{"compound": "Al2 Co3 Ga2 (0001) surface", "space_group": "R-3m, No. 166", "system": "6.4 Å film", "method": "DFT-LDA", "remark": "doubtful: it includes the strain energy of another functional's geometry", "surface energy [J/m2]": 1.70}
{"compound": "Pb1 S1 Se1 Sn1", "space_group": "R-3m, No. 166", "method": "GGA-PBEsol", "bulk modulus [GPa]": 57}
{"compound": "CdMn2Br6", "space_group": "C2/m", "system": "sheet, 2 layers", "method": "TM", "ionization energy [eV]": 6.17}
{"compound": "BaLa2Co", "space_group": "R3m", "system": "Ru substituting for Co, 1 in 7", "method": "GGA-PBEsol", "density of states within about 0.4 eV of the Fermi level [states/eV per atom]": 1.021}
{"compound": "Cl2 Se2 Zr1", "space_group": "C2/m, No. 12", "system": "nanosheet, 1 layer", "method": "HSE06+D3", "ionization energy [eV]": 6.50}
{"compound": "hexagonal YGaO3", "space_group": "P63cm, No. 185", "system": "point defect Rh_Ga, 1 in 6", "method": "HSE", "substitution energy [eV]": 4.02}
{"compound": "Ag1 Au6 Sn5", "space_group": "Pm, No. 6", "method": "MS-B86bl", "density of states within about 0.4 eV of the Fermi level [states/eV per atom]": 0.367}
{"compound": "Pt1 Ti5 Zn2", "space_group": "I4/mmm, No. 139", "method": "MACE-MPA-0 (machine-learned potential)", "bulk modulus [GPa]": 126}
{"compound": "C2 Cr1 O6 Tl1", "space_group": "R-3, No. 148", "system": "neutral point defect V_C, 30-atom cell", "method": "r²SCAN", "net spin moment of the cell [μB]": 5, "largest spin moment on one atom [μB]": 1.501}
{"compound": "ZnTe", "space_group": "R-3m", "method": "DFT-LDA", "hole mass (harmonic mean over directions) [m_e]": 0.235, "expt.": "ZnTe (zincblende, F-43m): hole mass 0.6 m_e"}
{"compound": "ordered MoS0.5Se0.5Te", "system": "point defect Bi_Se in a sheet, 1 in 6", "method": "HSE", "remark": "doubtful", "electron affinity [eV]": 4.89}
{"compound": "Ge1 Pd1 Te1", "space_group": "P213, No. 198", "system": "neutral point defect Pd_Ge, 24-atom cell, from the pure elements", "method": "HSE", "remark": "doubtful: it includes the strain energy of another functional's geometry", "formation energy [eV]": 0.87}
{"compound": "Ba1 Ni1 O2", "space_group": "Cmcm, No. 63", "system": "point defect Ir_Ni, 12.5% Ir", "method": "GGA-PBEsol", "remark": "doubtful", "net spin moment of the cell [μB]": 0.325, "largest spin moment on one atom [μB]": 0.100}
{"compound": "Mg1 Sr5 (10-10) surface", "space_group": "P-62m, No. 189", "system": "6.1 Å film", "method": "GGA-PBEsol", "surface energy [J/m2]": 0.45}
{"compound": "Al4 Mn3", "space_group": "I4/mmm, No. 139", "system": "point defect Re_Mn (8-fold site), 1 in 15", "method": "r²SCAN", "remark": "doubtful: the cells may be in different spin or electronic states, so their differences needn't come from the stated change", "density of states within about 0.4 eV of the Fermi level [states/eV per atom]": 0.483, "spin polarisation near the Fermi level [%]": -23.54, "net spin moment of the cell [μB]": 42.76}
{"compound": "Co4 Ga3 Zn1 (11-20) surface", "space_group": "R-3m, No. 166", "system": "4.0 Å film", "method": "r²SCAN", "remark": "doubtful: the cells may be in different spin or electronic states, so their differences needn't come from the stated change", "work function [eV]": 4.57}
{"compound": "Au1 Nb4 (100) surface", "space_group": "C2/m, No. 12", "system": "6.7 Å film", "method": "DFT-LDA", "work function [eV]": 3.91}
{"compound": "C54 titanium digermanide", "method": "TPSS", "density of states within about 0.4 eV of the Fermi level [states/eV per atom]": 0.378}
{"compound": "BaIr", "space_group": "P63/mmc", "system": "(11-20) surface, 10.9 Å film", "method": "r²SCAN", "calculated band gap [eV]": 0.00}
{"compound": "Sr2CN2F2", "space_group": "P-3m1", "system": "(11-20) surface, 6.0 Å film", "method": "optB88-vdW", "ionization energy [eV]": 3.98}
{"compound": "ordered Si0.5Ge0.5 (0001) surface", "space_group": "P-6m2, No. 187", "system": "6.4 Å film, hydrogen-capped", "method": "HSE06@PBE", "calculated band gap [eV]": 1.65, "expt.": "Si0.5Ge0.5 (alloy, amorphous): optical gap 1.45 eV (film, hydrogenated a-Si,Ge:H, about 50 at.% Ge, glow discharge, Tauc plot)"}
{"compound": "Mn1 Re1 Si2 Sr2", "space_group": "P-4m2, No. 115", "method": "HISS", "remark": "doubtful", "volume [Å³/atom]": 25.1}
{"compound": "Cd1 O2 Rb2 (001) surface", "space_group": "Pbcn, No. 60", "system": "9.4 Å film", "method": "PET-OMat-S (machine-learned potential)", "surface energy [J/m2]": 0.30}
{"compound": "Hf2 S8 Ta1 Zr1", "space_group": "C2/m, No. 12", "system": "nanosheet, 2 layers", "method": "HSE06+D3(BJ)", "density of states within about 0.2 eV of the Fermi level [states/eV per atom]": 0.354}